Computed values

compound & symmetry & functional & a-axis lattice thermal conductivity at 300 K (r2SCAN, phonon BTE) [W/m·K] & κ_lat,b (300 K, BTE, r2SCAN) [W/m·K] & lattice thermal conductivity along [001] at 300 K obtained by solving the BTE with r2SCAN force constants [W/m·K] & phonon MFP at 50% of cumulative κ_L at 300 K from the Boltzmann transport equation with r2SCAN [nm] & mean κ_lat at 300 K with no phonon–isotope scattering (r2SCAN phonon BTE) [W/m·K] & Γ_4ph/Γ_total of heat-carrying phonons at 300 K (r2SCAN, BTE) [%] \\
\hline
Cu4MgNb2Te8 & I-42m & r2SCAN+rVV10 & 4.40 & 4.40 & 1.08 & 67.2 & 3.34 & 10.6 \\